Computed values

compound	space group	case	theory	density of states within about 0.4 eV of the Fermi energy [states/eV per atom]
Sc₂Ge₃Te₆	Cm	Se incorporated on the Te sublattice (site 3 of 6), substitution level 1/18	DFT-r2SCAN	0.201